HSE06 on r2SCAN geometries run on amorphous In-Ga-Zn-O (In:Ga:Zn = 3:1:2), O atom (neighbours Zn at 1.98 Å (which has 4 O), Zn at 2.08 Å (4 O), In at 2.14 Å (3 O), In at 2.21 Å (6 O); 3.0 Å from the defect) at an O vacancy holding one H (charge 0; as H on metal; the missing O was bonded to 2 In and 1 Ga; nearest metals Ga at 1.8 Å, In at 2.4 Å, In at 2.5 Å, Ga at 3.1 Å and Zn at 3.2 Å) (remark: not checked against measurements; a learned potential made the glass; it may ionize in a larger cell; this form is never the stable one in HSE06) finished: isotropic ¹⁷O hyperfine constant a_iso = -41.8 MHz, ¹⁷O HFC tensor principal value of least magnitude = -32.4 MHz, ¹⁷O hyperfine coupling Ayy (intermediate-magnitude principal value) = -32.6 MHz, largest-magnitude principal value of the ¹⁷O hyperfine tensor = -60.4 MHz
DFT-r2SCAN run on InGaZnO4 (amorphous, low density, 5.24 g/cm³), O atom (neighbours Ga at 1.88 Å (which has 4 O), Ga at 1.96 Å (3 O), Zn at 2.02 Å (4 O), Zn at 2.20 Å (4 O); 3.05 Å from the defect) at an O vacancy holding one H (charge 0; as H on metal; the missing O was bonded to 2 Ga and 1 Zn; nearest metals Zn at 1.6 Å, Ga at 1.9 Å, Ga at 2.7 Å, Zn at 2.8 Å and Zn at 3.6 Å) (remark: not checked against measurements; a learned potential made the glass; this form is never the stable one in HSE06) finished: isotropic ¹⁷O hyperfine constant a_iso = -66.6 MHz, ¹⁷O HFC tensor principal value of least magnitude = -56.4 MHz, ¹⁷O hyperfine coupling Ayy (intermediate-magnitude principal value) = -56.5 MHz, largest-magnitude principal value of the ¹⁷O hyperfine tensor = -86.8 MHz
LAK on r2SCAN geometries run on a-In-Ga-O (cation ratio In:Ga = 1:2), O atom (neighbours Ga at 1.82 Å (which has 5 O), Ga at 1.90 Å (5 O), In at 2.14 Å (4 O); 3.18 Å from the defect) at an O vacancy holding one H (charge 0; as H on metal; the missing O was bonded to 1 In and 3 Ga; nearest metals Ga at 1.4 Å, Ga at 2.2 Å, In at 2.3 Å, Ga at 2.7 Å and Ga at 3.3 Å) (remark: not checked against measurements; a learned potential made the glass; it may ionize in a larger cell; this form is never the stable one in HSE06) finished: isotropic ¹⁷O hyperfine constant a_iso = -90.0 MHz, ¹⁷O HFC tensor principal value of least magnitude = -79.0 MHz, ¹⁷O hyperfine coupling Ayy (intermediate-magnitude principal value) = -80.0 MHz, largest-magnitude principal value of the ¹⁷O hyperfine tensor = -111 MHz
DFT-r2SCAN run on a-In-Zn-O (cation ratio In:Zn = 2:1), O atom (neighbours In at 2.21 Å (which has 4 O), Zn at 2.22 Å (5 O), In at 2.33 Å (6 O), In at 2.33 Å (5 O); 2.26 Å from the defect) at an O vacancy with one H 3.1 Å away (charge 0; as H on metal; the missing O was bonded to 3 In and 1 Zn; the metals nearest to the vacant site are In at 1.8 Å, In at 2.2 Å, In at 2.2 Å, In at 3.4 Å and In at 3.5 Å) (remark: not checked against measurements; a learned potential made the glass; the structure isn't a minimum in HSE06; this form is never the stable one in HSE06) finished: isotropic ¹⁷O hyperfine constant a_iso = -53.8 MHz, ¹⁷O HFC tensor principal value of least magnitude = -40.5 MHz, ¹⁷O hyperfine coupling Ayy (intermediate-magnitude principal value) = -41.1 MHz, largest-magnitude principal value of the ¹⁷O hyperfine tensor = -79.8 MHz
DFT-r2SCAN run on a-In-Zn-O (cation ratio In:Zn = 1:5), O atom (neighbours Zn at 2.08 Å (which has 4 O), In at 2.08 Å (5 O), In at 2.15 Å (4 O), In at 2.25 Å (5 O); 3.57 Å from the defect) at an O vacancy holding one H (charge 0; as H on metal; the missing O was bonded to 1 In and 3 Zn; nearest metals Zn at 1.9 Å, Zn at 2.2 Å, Zn at 2.2 Å, In at 2.7 Å and Zn at 3.1 Å) (remark: not checked against measurements; a learned potential made the glass; it may ionize in a larger cell; this form is never the stable one in HSE06) finished: isotropic ¹⁷O hyperfine constant a_iso = -57.4 MHz, ¹⁷O HFC tensor principal value of least magnitude = -46.0 MHz, ¹⁷O hyperfine coupling Ayy (intermediate-magnitude principal value) = -46.2 MHz, largest-magnitude principal value of the ¹⁷O hyperfine tensor = -80.1 MHz
HSE06 on r2SCAN geometries run on amorphous Ga2O3 (a-Ga2O3), O atom (neighbours Ga at 1.87 Å (which has 3 O), Ga at 1.95 Å (5 O), Ga at 1.95 Å (4 O); 1.91 Å from the defect) at an O vacancy with one H 3.0 Å away (charge 0; as H on metal; the missing O was bonded to 3 Ga; the metals nearest to the vacant site are Ga at 1.2 Å, Ga at 1.8 Å, Ga at 2.5 Å, Ga at 3.1 Å and Ga at 3.2 Å) (remark: not checked against measurements; a learned potential made the glass; this form is never the stable one in HSE06) finished: isotropic ¹⁷O hyperfine constant a_iso = -33.2 MHz, ¹⁷O HFC tensor principal value of least magnitude = -18.0 MHz, ¹⁷O hyperfine coupling Ayy (intermediate-magnitude principal value) = -18.2 MHz, largest-magnitude principal value of the ¹⁷O hyperfine tensor = -63.5 MHz
DFT-r2SCAN run on a-Ga-Zn-O (cation ratio Ga:Zn = 5:1), O atom (neighbours Ga at 1.86 Å (which has 4 O), Ga at 1.93 Å (3 O), Ga at 1.94 Å (5 O); 2.71 Å from the defect) at an O vacancy holding one H (charge 0; as H on metal; the missing O was bonded to 2 Ga and 1 Zn; nearest metals Ga at 1.6 Å, Zn at 2.1 Å, Ga at 2.8 Å, Ga at 3.1 Å and Ga at 3.2 Å) (remark: not checked against measurements; a learned potential made the glass; this form is never the stable one in HSE06) finished: isotropic ¹⁷O hyperfine constant a_iso = -105 MHz, ¹⁷O HFC tensor principal value of least magnitude = -92.0 MHz, ¹⁷O hyperfine coupling Ayy (intermediate-magnitude principal value) = -93.0 MHz, largest-magnitude principal value of the ¹⁷O hyperfine tensor = -129 MHz
DFT-r2SCAN run on amorphous In-Ga oxide (In:Ga = 1:5), O atom (neighbours Ga at 1.85 Å (which has 5 O), Ga at 1.87 Å (5 O), Ga at 1.88 Å (3 O); 5.05 Å from the defect) at an O vacancy holding one H (charge 0; as H on metal; the missing O was bonded to 3 Ga; nearest metals Ga at 2.1 Å, Ga at 2.3 Å, Ga at 2.5 Å, Ga at 3.2 Å and In at 3.4 Å) (remark: not checked against measurements; a learned potential made the glass; this form is never the stable one in HSE06) finished: isotropic ¹⁷O hyperfine constant a_iso = -29.0 MHz, ¹⁷O HFC tensor principal value of least magnitude = -18.2 MHz, ¹⁷O hyperfine coupling Ayy (intermediate-magnitude principal value) = -18.5 MHz, largest-magnitude principal value of the ¹⁷O hyperfine tensor = -50.3 MHz
HSE06 on r2SCAN geometries run on amorphous In-Ga-Zn-O (In:Ga:Zn = 3:2:1), O atom (neighbours Ga at 1.85 Å (which has 4 O), In at 2.07 Å (4 O), In at 2.22 Å (5 O); 2.97 Å from the defect) at an O vacancy holding one H (charge 0; as H on metal; the missing O was bonded to 4 In; nearest metals In at 2.1 Å, In at 2.1 Å, In at 2.1 Å, In at 2.6 Å and In at 2.9 Å) (remark: not checked against measurements; a learned potential made the glass; it may ionize in a larger cell; this form is never the stable one in HSE06) finished: isotropic ¹⁷O hyperfine constant a_iso = -17.2 MHz, ¹⁷O HFC tensor principal value of least magnitude = -7.4 MHz, ¹⁷O hyperfine coupling Ayy (intermediate-magnitude principal value) = -7.6 MHz, largest-magnitude principal value of the ¹⁷O hyperfine tensor = -36.7 MHz
DFT-r2SCAN run on a-In-Ga-O (cation ratio In:Ga = 3:1), O atom (neighbours Ga at 1.87 Å (which has 5 O), In at 2.23 Å (6 O), In at 2.27 Å (6 O), In at 2.53 Å (4 O); 2.65 Å from the defect) at an O vacancy holding one H (charge 0; as H on metal; the missing O was bonded to 2 In and 1 Ga; nearest metals In at 2.0 Å, Ga at 2.2 Å, Ga at 2.9 Å, In at 3.3 Å and In at 3.6 Å) (remark: not checked against measurements; a learned potential made the glass; it may ionize in a larger cell; this form is never the stable one in HSE06) finished: isotropic ¹⁷O hyperfine constant a_iso = -79.0 MHz, ¹⁷O HFC tensor principal value of least magnitude = -71.0 MHz, ¹⁷O hyperfine coupling Ayy (intermediate-magnitude principal value) = -71.0 MHz, largest-magnitude principal value of the ¹⁷O hyperfine tensor = -95.0 MHz
HSE06 on r2SCAN geometries run on amorphous In-Ga-Zn oxide (In:Ga:Zn = 1:3:6), O atom (neighbours Ga at 1.84 Å (which has 3 O), Zn at 1.94 Å (4 O), In at 2.08 Å (5 O); 2.92 Å from the defect) at an O vacancy holding one H (charge 0; as H on metal; the missing O was bonded to 2 Ga and 1 Zn; nearest metals Ga at 1.7 Å, Zn at 2.0 Å, Ga at 2.3 Å, Zn at 3.2 Å and Ga at 3.3 Å) (remark: not checked against measurements; a learned potential made the glass; this form is never the stable one in HSE06) finished: isotropic ¹⁷O hyperfine constant a_iso = -33.4 MHz, ¹⁷O HFC tensor principal value of least magnitude = -16.2 MHz, ¹⁷O hyperfine coupling Ayy (intermediate-magnitude principal value) = -16.8 MHz, largest-magnitude principal value of the ¹⁷O hyperfine tensor = -67.2 MHz
LAK on r2SCAN geometries run on amorphous In-Ga-Zn-O (In:Ga:Zn = 10:1:1), O atom (neighbours Ga at 1.93 Å (which has 4 O), In at 2.10 Å (4 O), In at 2.26 Å (5 O), In at 2.29 Å (4 O); 5.27 Å from the defect) at an O vacancy holding one H (charge 0; as H on metal; the missing O was bonded to 2 In and 1 Ga; nearest metals Ga at 2.1 Å, In at 2.4 Å, In at 2.8 Å, In at 3.2 Å and In at 3.5 Å) (remark: not checked against measurements; a learned potential made the glass; it may ionize in a larger cell; this form is never the stable one in HSE06) finished: isotropic ¹⁷O hyperfine constant a_iso = -96.0 MHz, ¹⁷O HFC tensor principal value of least magnitude = -87.0 MHz, ¹⁷O hyperfine coupling Ayy (intermediate-magnitude principal value) = -87.0 MHz, largest-magnitude principal value of the ¹⁷O hyperfine tensor = -116 MHz
LAK on r2SCAN geometries run on amorphous In-Ga-Zn-O (In:Ga:Zn = 1:1:4), O atom (neighbours Ga at 1.85 Å (which has 4 O), Ga at 1.86 Å (3 O), Zn at 1.99 Å (5 O); 2.97 Å from the defect) at an O vacancy holding one H (charge 0; as H on metal; the missing O was bonded to 1 Ga and 2 Zn; nearest metals Zn at 1.7 Å, Ga at 1.8 Å, Zn at 2.1 Å, Zn at 3.1 Å and Zn at 3.2 Å) (remark: not checked against measurements; a learned potential made the glass; it may ionize in a larger cell; this form is never the stable one in HSE06) finished: isotropic ¹⁷O hyperfine constant a_iso = -57.4 MHz, ¹⁷O HFC tensor principal value of least magnitude = -49.0 MHz, ¹⁷O hyperfine coupling Ayy (intermediate-magnitude principal value) = -49.2 MHz, largest-magnitude principal value of the ¹⁷O hyperfine tensor = -74.0 MHz
HSE06 on r2SCAN geometries run on amorphous In-Ga-Zn-O (In:Ga:Zn = 4:2:3), O atom (neighbours Ga at 1.84 Å (which has 4 O), Zn at 1.97 Å (4 O), In at 2.19 Å (5 O); 3.22 Å from the defect) at an O vacancy holding one H (charge 0; as H on metal; the missing O was bonded to 2 In and 2 Zn; nearest metals In at 1.9 Å, Zn at 2.2 Å, In at 2.3 Å, Zn at 2.3 Å and In at 3.3 Å) (remark: not checked against measurements; a learned potential made the glass; this form is never the stable one in HSE06) finished: isotropic ¹⁷O hyperfine constant a_iso = -85.0 MHz, ¹⁷O HFC tensor principal value of least magnitude = -70.0 MHz, ¹⁷O hyperfine coupling Ayy (intermediate-magnitude principal value) = -71.0 MHz, largest-magnitude principal value of the ¹⁷O hyperfine tensor = -114 MHz
HSE06 on r2SCAN geometries run on amorphous In-Ga-Zn-O (In:Ga:Zn = 3:1:1), O atom (neighbours In at 2.15 Å (which has 6 O), In at 2.15 Å (5 O), In at 2.21 Å (6 O), In at 2.38 Å (4 O); 3.65 Å from the defect) at an O vacancy holding one H (charge 0; as H on metal; the missing O was bonded to 2 In and 2 Zn; nearest metals Zn at 1.9 Å, In at 2.3 Å, In at 2.3 Å, Zn at 2.5 Å and Zn at 3.1 Å) (remark: not checked against measurements; a learned potential made the glass; it may ionize in a larger cell; this form is never the stable one in HSE06) finished: isotropic ¹⁷O hyperfine constant a_iso = -50.6 MHz, ¹⁷O HFC tensor principal value of least magnitude = -45.2 MHz, ¹⁷O hyperfine coupling Ayy (intermediate-magnitude principal value) = -45.3 MHz, largest-magnitude principal value of the ¹⁷O hyperfine tensor = -61.2 MHz